DFT results

tetragonal Sc2Al2Ge2C (I4/mmm) | HSE06 hybrid DFT | calculated electronic band gap: 0.00 eV
triclinic Ca3Mn3N5 (P-1) | r2SCAN meta-GGA | volume: 13.4 A^3/atom
tetragonal YTaCo4B4 (P4/mmm) | r2SCAN meta-GGA | absorption cross section per particle volume (C_abs/V) for a small sphere immersed in water, 400 to 700 nm: 16 μm²/μm³ | absorption cross section per particle volume (C_abs/V) for a small sphere immersed in water, 700 to 1350 nm: 5.2 μm²/μm³
cubic TiNbMoCo (F-43m) | r2SCAN meta-GGA | net magnetic moment μ: 0.00 μ_B/atom
NaTl2SbO6 (R3) | r2SCAN meta-GGA | average Na Bader charge: 0.88 e | average Tl Bader charge: 1.62 e | average Sb Bader charge: 3.01 e | average O Bader charge: -1.19 e
orthorhombic Cs2CoO3 (Cmce) | r2SCAN+U | effective mass of electrons along the crystallographic a axis: 4.8 mₑ
monoclinic Sr2Al2GeO7 (P21) | HSE06 hybrid DFT | calculated direct band gap: 5.57 eV | calculated band-gap energy (incl. SOC): 5.37 eV
tetragonal Zr2FeRh (P4/mmm) | r2SCAN meta-GGA | energy width ΔE of the hyperbolic window: 0.00 eV | interband ε2 averaged over 800–2500 nm: 35
orthorhombic Ta6WMo5 (Immm) | r2SCAN meta-GGA | volume: 16.6 A^3/atom
hexagonal Na5Cd3F12 (P-62m) | HSE06 hybrid DFT | calculated single-spin-channel band gap: 6.57 eV
cubic Sr3Ag4Al4 (I-43m) | r2SCAN meta-GGA (remark: elastically unstable) | stiffness coefficient c11: 100 GPa | stiffness coefficient c12: 33.2 GPa | stiffness coefficient c44: -1.6 GPa
monoclinic La2Ga2Al (C2/m) | r2SCAN meta-GGA | ΔHf: -0.66 eV/atom
orthorhombic CsBaVS4 (Pnma) | r2SCAN+rVV10 | modulus of rigidity (G): 12.3 GPa | modulus of elasticity: 31.9 GPa | Poisson ratio: 0.30 | density: 3.69 g cm⁻³ | K: 26.3 GPa | universal anisotropy index A^U: 0.58
trigonal Sc3TiSn2C2 (P3m1) | r2SCAN meta-GGA | D(EF): 0.40 per eV per atom
BaAg2GeTeS3 (P1) | r2SCAN+rVV10 | stiffness coefficient c24: -6.5 GPa | stiffness coefficient c25: 6.2 GPa | stiffness coefficient c26: -7.0 GPa | stiffness coefficient c34: -1.9 GPa | stiffness coefficient c35: 10.6 GPa | stiffness coefficient c36: -2.8 GPa
tetragonal Y2PtCu3Ga4 (P-4m2) | r2SCAN meta-GGA | ΔHf: -0.62 eV/atom
cubic Ni3CrS4 (P-43m) | r2SCAN meta-GGA | volume magnetization μ0M: 0.15 T | DOS spin polarization at EF: -73 %
tetragonal Ca3Au2Zn (P4/mmm) | r2SCAN meta-GGA | interband ε2 averaged over 800–2500 nm: 9.5
tetragonal Pb2UF8 (I4/mmm) | r2SCAN+U | volume magnetization μ0M: 0.12 T
La2RuPd3Ge4 (P-4m2) | r2SCAN meta-GGA | real part ε1 of the complex permittivity for 633 nm light: -3.6 | Im(ε) at 633 nm: 17
tetragonal VFeZn2 (I4/mmm) | r2SCAN meta-GGA | vanadium 3d occupation number per atom: 4.2 | centre of gravity of the occupied V 3d states with respect to the Fermi energy: -1.88 eV | iron 3d occupation number per atom: 6.8 | centre of gravity of the occupied Fe 3d states with respect to the Fermi energy: -2.87 eV | zinc 3d occupation number per atom: 10 | centre of gravity of the occupied Zn 3d states with respect to the Fermi energy: -7.64 eV
triclinic SrLaMnTiO6 (P1) | r2SCAN+U | ΔE_hull: 22 meV/atom | density: 5.84 g cm⁻³
tetragonal Rb2NbOF5 (I4mm) | r2SCAN meta-GGA | in-plane electron effective mass m*ab: 13 mₑ
Sr2LaNp3N8 (Cm) | r2SCAN meta-GGA | ΔHf: -1.33 eV/atom